Q: What does DFT-r2SCAN give for WMoVCrC2 in P4mm (on the lattice of NbMoVCrC2)?
A: The electronic DOS in a window of about ±0.2 eV centered on the Fermi energy is 0.510 states/eV per atom.